DFT results

Task: estimate the r2SCAN+rVV10 result for Ta2SrBaN2S4 in I4mm.
Answer: formation enthalpy -1.56 eV/atom